{"formula": "low-density non-crystalline InGaZnO4 (mass density 5.53 g/cm³)", "case": "O atom (bonded to 4 In; to 3 In without the defect; 2.91 Å from the defect) at an O vacancy holding one H (charge -1; as H on metal; the missing O was bonded to 1 In, 1 Ga and 1 Zn; nearest metals Zn at 1.8 Å, In at 2.4 Å, Ga at 2.8 Å, In at 2.9 Å and Zn at 3.0 Å)", "xc": "LAK on r2SCAN geometries", "remark": "such values missed their lab check; a learned potential made the glass; metals trap two of the electrons, and in HSE06 such forms are almost never as stable as charge +1; includes a lasting rearrangement of the glass", "quadrupole coupling C_Q of ¹⁷O [MHz]": 1.44}